First-principles data

- hexagonal HfPtAl (P-62c): DFT (r2SCAN) stiffness coefficient c11 266 GPa, stiffness coefficient c12 109 GPa, stiffness coefficient c13 161 GPa, stiffness coefficient c33 190 GPa, stiffness coefficient c44 106 GPa
- rhombohedral La3AsO3 (R-3): DFT (r2SCAN) stiffness coefficient c11 129 GPa, stiffness coefficient c12 64.8 GPa, stiffness coefficient c13 54.7 GPa, stiffness coefficient c33 137 GPa, stiffness coefficient c44 47.5 GPa, stiffness coefficient c14 0.7 GPa
- orthorhombic lanthanum fluoride (Pmmn): DFT (r2SCAN) stiffness coefficient c11 243 GPa, stiffness coefficient c12 108 GPa, stiffness coefficient c13 85.5 GPa, stiffness coefficient c22 166 GPa, stiffness coefficient c23 82.9 GPa, stiffness coefficient c33 61.1 GPa
- La5Ni2Sn (I4/mcm): DFT (r2SCAN) stiffness coefficient c11 57.1 GPa, stiffness coefficient c12 53.2 GPa, stiffness coefficient c13 34.0 GPa, stiffness coefficient c33 67.7 GPa, stiffness coefficient c44 3.5 GPa, stiffness coefficient c66 13.6 GPa
- Zr3AgO (Cmcm): DFT (r2SCAN) stiffness coefficient c44 56.8 GPa, stiffness coefficient c55 70.4 GPa, stiffness coefficient c66 61.2 GPa
- tetragonal LaAg4Al2 (I4/mmm): DFT (r2SCAN) stiffness coefficient c11 149 GPa, stiffness coefficient c12 80.0 GPa, stiffness coefficient c13 50.5 GPa, stiffness coefficient c33 182 GPa, stiffness coefficient c44 30.3 GPa, stiffness coefficient c66 19.2 GPa
- tetragonal K2Na(NH2)3 (P4_2/m): DFT (r2SCAN) stiffness coefficient c16 -1.0 GPa
- orthorhombic BaPt2Ga4 (Immm): DFT (r2SCAN) stiffness coefficient c11 202 GPa, stiffness coefficient c12 100 GPa, stiffness coefficient c13 37.5 GPa, stiffness coefficient c22 135 GPa, stiffness coefficient c23 39.7 GPa, stiffness coefficient c33 152 GPa
- NiS2O6 (R3): r²SCAN+U+rVV10 stiffness coefficient c15 3.3 GPa
- K2TeS3 (P21/c): r²SCAN+rVV10 stiffness coefficient c11 36.8 GPa, stiffness coefficient c12 4.2 GPa, stiffness coefficient c13 6.7 GPa, stiffness coefficient c22 22.4 GPa, stiffness coefficient c23 14.7 GPa, stiffness coefficient c33 30.7 GPa
- orthorhombic VNi5 (Cmmm): DFT (r2SCAN) stiffness coefficient c11 308 GPa, stiffness coefficient c12 206 GPa, stiffness coefficient c13 195 GPa, stiffness coefficient c22 282 GPa, stiffness coefficient c23 190 GPa, stiffness coefficient c33 311 GPa
- tetragonal La2Ir4ZnGa3 (P-4m2): DFT (r2SCAN) stiffness coefficient c11 209 GPa, stiffness coefficient c12 90.8 GPa, stiffness coefficient c13 122 GPa, stiffness coefficient c33 200 GPa, stiffness coefficient c44 36.3 GPa, stiffness coefficient c66 41.9 GPa
- triclinic Hf2ON2 (P1): DFT (r2SCAN) stiffness coefficient c44 111 GPa, stiffness coefficient c55 107 GPa, stiffness coefficient c66 106 GPa, stiffness coefficient c14 -1.6 GPa, stiffness coefficient c15 -0.9 GPa, stiffness coefficient c16 -1.8 GPa
- tetragonal Ni2Rh2GeSi (P4mm): DFT (r2SCAN) stiffness coefficient c11 264 GPa, stiffness coefficient c12 202 GPa, stiffness coefficient c13 183 GPa, stiffness coefficient c33 349 GPa, stiffness coefficient c44 78.1 GPa, stiffness coefficient c66 127 GPa
- orthorhombic LaFeCuAl5 (Imm2): DFT (r2SCAN) stiffness coefficient c11 179 GPa, stiffness coefficient c12 58.0 GPa, stiffness coefficient c13 34.8 GPa, stiffness coefficient c22 183 GPa, stiffness coefficient c23 57.3 GPa, stiffness coefficient c33 165 GPa
- monoclinic Y4PNS2 (P2/m): DFT (r2SCAN) stiffness coefficient c46 20.7 GPa
- orthorhombic Pr2TiO5 (Pnma): DFT (r2SCAN) stiffness coefficient c44 76.3 GPa, stiffness coefficient c55 54.6 GPa, stiffness coefficient c66 64.7 GPa
- orthorhombic Ca3Ni2O7 (Cmc2_1): r²SCAN+U stiffness coefficient c44 76.2 GPa, stiffness coefficient c55 74.5 GPa, stiffness coefficient c66 72.4 GPa
- monoclinic Sr2Au5Sn2 (C2/m): DFT (r2SCAN) stiffness coefficient c44 10.6 GPa, stiffness coefficient c55 22.6 GPa, stiffness coefficient c66 12.7 GPa, stiffness coefficient c15 -11.9 GPa, stiffness coefficient c25 -7.7 GPa, stiffness coefficient c35 -14.8 GPa
- Sr3CoON2 (P4/mmm): DFT (r2SCAN) stiffness coefficient c11 130 GPa, stiffness coefficient c12 47.5 GPa, stiffness coefficient c13 46.1 GPa, stiffness coefficient c33 195 GPa, stiffness coefficient c44 39.7 GPa, stiffness coefficient c66 56.3 GPa
- ZnGaON (Pmc21): DFT (r2SCAN) stiffness coefficient c44 62.3 GPa, stiffness coefficient c55 62.8 GPa, stiffness coefficient c66 68.1 GPa
- tetragonal Ca2Zn4AlSi3 (P-4m2): DFT (r2SCAN) stiffness coefficient c11 126 GPa, stiffness coefficient c12 53.5 GPa, stiffness coefficient c13 36.2 GPa, stiffness coefficient c33 171 GPa, stiffness coefficient c44 43.5 GPa, stiffness coefficient c66 41.9 GPa
- trigonal magnesium aluminate (P3m1): DFT (r2SCAN) stiffness coefficient c11 381 GPa, stiffness coefficient c12 125 GPa, stiffness coefficient c13 96.5 GPa, stiffness coefficient c33 397 GPa, stiffness coefficient c44 95.5 GPa, stiffness coefficient c14 40.4 GPa
- triclinic Bi5CoFe4O15 (P1): r²SCAN+U stiffness coefficient c44 38.5 GPa, stiffness coefficient c55 68.5 GPa, stiffness coefficient c66 60.2 GPa, stiffness coefficient c14 -14.1 GPa, stiffness coefficient c15 -22.0 GPa, stiffness coefficient c16 -24.7 GPa